Simulation summary

With optB88-vdW//rev-vdW-DF2, we obtain for the reaction Ti(N(CH3)2)* + H* → Ti* + HN(CH3)2* on Al-terminated Al3Ti(110) (remark: this method puts whole depositions too far uphill; the program warned about an electronic state) a ΔE of reaction with adsorbates at infinite separation of 0.58 eV.